With PBEsol, we obtain for TaSbSe5 (I4mm) a density of states within about 0.2 eV of the Fermi energy of 0.434 states/eV per atom. With PBE+D3(BJ), we obtain for InSbCl3I3 (P3) (on the lattice of BiSbCl3I3) a ⟨dNN⟩ of 2.726 angstrom and an average distance from the In site to its 6 nearest neighbors of 2.755 angstrom. Measurements on PbTe (Fm-3m) find a bulk modulus of 41.3 GPa (cubic, from single-crystal elastic constants). Calculations on rock-salt PbTe with revPBE yield a bulk modulus B0 of 35 GPa. Calculations on ordered Sn1.5Ge0.5C (Imm2) with MACE-MPA-0 (machine-learned potential) yield a bulk modulus B0 of 92 GPa. With PBEsol, we obtain for WMo2Si6 (C222) (-4.5% biaxial strain in the (001) plane, other dimensions held) a total energy per atom referenced to zero strain of 104.3 meV/atom and an average of the two in-plane principal stresses (tension taken as positive) of -31.66 GPa. Calculations on Mn3NiN (Pm-3m) with LDA (VWN) yield a density of states within about 0.2 eV of the Fermi energy of 1.330 states/eV per atom and a largest local spin magnetic moment μ_spin of 0.000 μ_B. Calculations on a 2D form of Sb2SeTe2 (+2% uniaxial strain along a shortest lattice vector) with PBEsol yield a hole conductivity effective mass (directional harmonic mean) of 0.496 m₀. Calculations on Ti4VN5 (R-3m) (+0.75% biaxial strain in the (11-20) plane) with MACE-MPA-0 (machine-learned potential) yield a total energy per atom referenced to zero strain of 1.481 meV/atom and an average of the two in-plane principal stresses (tension taken as positive) of 3.341 GPa. Calculations on C14 Laves phase Fe2Ta (on the lattice of Fe2W) with PBE (remark: doubtful) yield a ⟨dNN⟩ of 2.448 angstrom and an average distance from the Ta site to its 16 nearest neighbors of 2.783 angstrom. With PBE, we obtain for SmFe4Ga8 (I4/mmm) (remark: 4f levels left out) a calculated band gap on the k-point mesh, which may exceed the true gap (0 if below 0.1 eV) of 0.00 eV. When S (orthorhombic, Fddd) is measured, the bulk modulus is 7.7 GPa. Calculations on S (Cmmm) with r2SCAN yield a bulk modulus B0 of 92 GPa. Calculations on Fe4Pt3Pd (Cmmm) with r2SCAN yield a net magnetic moment μ of 1.8 μB per atom. With PBEsol, we obtain for TiNbRu4Al2 (P4/mmm) (+2% biaxial strain in the (001) plane) a density of states within about 0.2 eV of the Fermi energy of 0.625 states/eV per atom, a total energy per atom referenced to zero strain of 13.57 meV/atom and an average of the two in-plane principal stresses (tension taken as positive) of 7.924 GPa. Calculations on Cd2ZnS3 (I-4m2) (+3% biaxial strain in the (001) plane) with PBE yield a lattice strain Δd/d0 of the (001) planes of -4.012 %. Calculations on ordered Sn0.625Si0.375 (P3m1) (+1.5% biaxial strain in the (0001) plane, other dimensions held) with GFN1-xTB (tight binding) yield a total energy per atom referenced to zero strain of 5.067 meV/atom and an average of the two in-plane principal stresses (tension taken as positive) of 1.872 GPa. With LAK, we obtain for Na3SbS4 (I-43m) a hole conductivity effective mass (directional harmonic mean) of 1.069 m₀.